GeSn₂S₂Se₄ (P3m1, No. 156); r2SCAN+rVV10 (remark: doubtful: the gap is so narrow that the bands may be inverted); hole effective mass (harmonic mean over directions) 0.555 m_e
Sr₂ScAlO₆ (strontium scandium aluminum oxide) (Fm3̄m, No. 225); PBEsol (remark: without LO-TO splitting); top zone-centre optical mode 723 cm⁻¹
SrMgPtGe2 (I-4m2), +0.75% biaxial strain in the (001) plane; WC; mean density of states in a window of roughly ±0.2 eV centred on EF 0.356 states/eV per atom
Ga₂SSe₂ (I4₁md, No. 109); HSE06; theoretical band gap 2.84 eV
Ga₂GeS (R3̄m, No. 166), cell parameters taken from Sc₂GeS; r2SCAN; mean density of states in a window of roughly ±0.2 eV centred on EF 0.439 states/eV per atom; mean Fermi velocity ⟨vF⟩ 7.889 10⁵ m/s
intermetallic Sr₂MgAl (R3m, No. 160); r2SCAN; mean density of states in a window of roughly ±0.2 eV centred on EF 0.839 states/eV per atom; mean Fermi velocity ⟨vF⟩ 3.625 10⁵ m/s; unscreened plasma energy averaged over polarisation directions 3.200 eV; free-carrier plasma energy in the ab plane 2.839 eV; ħω_p,c 3.820 eV; product of resistivity and electron mean free path, averaged over directions 20.61 10⁻¹⁶ Ω m²
Ga₃AlAs₂Sb₂ (R3m, No. 160); PBEsol (remark: without LO-TO splitting); top zone-centre optical mode 355 cm⁻¹
Li₂ZrGeN₂O₂ (Pmm2, No. 25); MACE-MPA-0 (machine-learned potential); E_form -1.50 eV/atom
Ge₃Si₂C (P3m1, No. 156), +0.5% biaxial strain parallel to (101̄0); GFN1-xTB (tight binding); mean density of states in a window of roughly ±0.2 eV centred on EF 0.132 states/eV per atom; elastic strain energy 0.266 meV atom⁻¹; mean in-plane stress (negative in compression) 0.463 GPa
K₂AgRhF₆ (potassium silver rhodium fluoride) (Fm3̄m, No. 225); PBEsol+DMFT; largest persistent d-electron local moment in the paramagnet 0.020 Bohr magnetons; maximum equal-time d-shell moment 0.831 Bohr magnetons
intermetallic ZrTiZnGa (I4̄m2, No. 119); MS1; mean density of states in a window of roughly ±0.2 eV centred on EF 0.753 states/eV per atom; mean Fermi velocity ⟨vF⟩ 3.338 10⁵ m/s
intermetallic HfAuAl (F4̄3m, No. 216); PBEsol (remark: without LO-TO splitting); top zone-centre optical mode 260 cm⁻¹